formula; space group; system; functional; remark; substitution energy [eV]
Ga2ZnY; P4/mmm; Lu_{Y}, sublattice concentration 1/8; HSE; -; 0.19
orthorhombic MgGeN2; Pna21; Bi substituting for Ge, 1 in 8; PET-OMat-S (machine-learned potential); -; 3.95
Ni2PtSi3; R3m; Al_{Si} (site 1 of 3), sublattice concentration 1/12; PET-OMAD-S (machine-learned potential); -; -0.32
SnSe5; C2/m; Pb_{Sn}, sublattice concentration 1/6; vdW-DF2; doubtful: it includes the strain energy of another functional's geometry; 0.64